In2Se2S (space group C2/m) / r2SCAN+rVV10 / constant-volume specific heat (Cv, 298 K) 0.282 J g⁻¹ K⁻¹